{"compound": "Cd₂MnS₃", "space_group": "#186", "system": "on the lattice of Cd2ZnS3", "method": "r2SCAN+rVV10", "largest single-site spin moment (m_max) [μ_B]": 4.376}
{"compound": "MnZrO3", "space_group": "R-3", "method": "PBEsol", "largest single-site spin moment (m_max) [μ_B]": 4.175}
{"compound": "Cs2BaMnBr6", "space_group": "P-3m1", "method": "r2SCAN+rVV10", "largest single-site spin moment (m_max) [μ_B]": 4.613}
{"compound": "CaMgVI₆", "space_group": "#149", "system": "+1% biaxial strain in the (0001) plane", "method": "vdW-DF-cx", "largest single-site spin moment (m_max) [μ_B]": 2.802}
{"compound": "VCrPt₄", "space_group": "#47", "system": "+1.5% uniaxial strain along [010]", "method": "HSE06", "remark": "doubtful: the cells may be in different spin or electronic states, so their differences needn't come from the stated change", "largest single-site spin moment (m_max) [μ_B]": 3.553, "energy relative to the unstrained structure [meV/atom]": -0.682, "uniaxial stress σ (positive in tension) [GPa]": 0.369}
{"compound": "HfVSi₂O₇", "space_group": "#5", "system": "at 3 GPa", "method": "HISS", "largest single-site spin moment (m_max) [μ_B]": 2.446}
{"compound": "ilmenite-type sodium manganese trichloride", "method": "SCAN", "largest single-site spin moment (m_max) [μ_B]": 4.546}
{"compound": "Cs₂KCuF₆", "space_group": "#225", "system": "-1.6% biaxial strain in the (111) plane", "method": "PBEsol", "largest single-site spin moment (m_max) [μ_B]": 1.122, "energy relative to the unstrained structure [meV/atom]": 1.700, "direction-averaged in-plane stress σip (positive for tension) [GPa]": -0.970}
{"compound": "Mg₂Mn₂SeTe₃", "space_group": "#115", "system": "on the lattice of Mg2Zn2SeTe3", "method": "HSE06", "largest single-site spin moment (m_max) [μ_B]": 4.580}
{"compound": "2H-vanadium diselenide", "method": "r2SCAN+D3(BJ)", "largest single-site spin moment (m_max) [μ_B]": 1.102}
{"compound": "NiSnF₆", "space_group": "#148", "system": "at 5 GPa", "method": "PBEsol+SOC", "largest single-site spin moment (m_max) [μ_B]": 1.685, "maximum on-site orbital magnetic moment (absolute value) [μ_B]": 0.161}
{"compound": "Cs₂MoF₅", "space_group": "#123", "method": "WC", "remark": "not the ground state", "largest single-site spin moment (m_max) [μ_B]": 1.898}